Computed values

* Li2BrI(110) slab (I-42d, No. 122), t_film = 10.7 Å: HSE06 ionisation energy 7.3 eV
* BaCaPb (Pnma), (001) surface, 9.6 Å film: HSE06 ionisation energy 2.5 eV
* Cs2CuBrCl6(100) slab (I4/mmm, No. 139), t_film = 7.5 Å: LDA ionisation energy 6.7 eV
* NaBi2NbO6 (P21/c), (010) surface, 6.0 Å film: HSE06 ionisation energy 6.6 eV
* NbSe2Br2 (C2/m, No. 12), 2D sheet, 1-layer-thick film: r2SCAN+D3(BJ) ionisation energy 5.5 eV
* Zn5SeTe4(100) slab (I-4m2, No. 119), t_film = 4.2 Å: HSE06 ionisation energy 5.9 eV
* LiCrSe2(11-20) slab (R-3m, No. 166), t_film = 14.6 Å: r2SCAN ionisation energy 5.1 eV
* Ga3NPAs (Imm2), (100) surface, 3.7 Å film: HSE06 ionisation energy 5.2 eV